Within r²SCAN+rVV10, the 180-degree domain wall on (11-20) in R3c-phase LiNbO3 (Y wall, (0001) biaxial strain ε = -2%) is found to have a mean bond length dav of Li away from the domain wall of 2.092 Å, a mean bond length dav of Nb away from the domain wall of 1.998 Å, an average length of the bonds formed by Li at the domain boundary of 2.101 Å, an average length of the bonds formed by Nb at the domain boundary of 1.986 Å, a d_mean(Li) at the domain-wall-motion transition state of 2.065 Å and a d_mean(Nb) at the domain-wall-motion transition state of 1.986 Å.